Simulation summary

Crystal, Case, Method, Remark, Result
amorphous phase of In-Ga-Zn-O with 3:1:1 cation stoichiometry, metal atom (of those within 4 Å) whose 1s level changes most at interstitial H (charge +1), HSE06 on r2SCAN geometries, such values missed their lab check; a learned potential made the glass; some sites include a lasting rearrangement of the glass, "absolute ⁶⁷Zn C_Q (mean of 6 sites where that metal is Zn) 34.4 MHz; smallest magnitude of C_Q = e²qQ/h for ⁶⁷Zn among 6 sites where the species is Zn 17.1 MHz; maximum absolute nuclear quadrupole coupling constant C_Q of zinc-67 among 6 sites where that atom is zinc 48.7 MHz; ⁶⁷Zn C_Q magnitude std. dev. (1σ, 6 Zn sites) 10.8 MHz"
amorphous phase of In-Ga-Zn-O with 1:1:2 cation stoichiometry, metal with a share of the trapped electrons at an O vacancy (charge 0), r2SCAN meta-GGA, such values missed their lab check; a learned potential made the glass; some sites may ionize in a larger cell; some sites include a lasting rearrangement of the glass, "absolute ⁶⁷Zn C_Q (mean of 10 sites where that metal is Zn) 19.0 MHz; smallest magnitude of C_Q = e²qQ/h for ⁶⁷Zn among 10 sites where the species is Zn 8.9 MHz; maximum absolute nuclear quadrupole coupling constant C_Q of zinc-67 among 10 sites where that atom is zinc 39.1 MHz; ⁶⁷Zn C_Q magnitude std. dev. (1σ, 10 Zn sites) 10.5 MHz"